Calculated properties

* PdNiIn2 [No. 225]: r2SCAN meta-GGA volume 16 Å³ per atom
* SrCa2O3 [No. 164]: AM05 hole effective mass m_h* harmonically averaged over directions 0.840 m0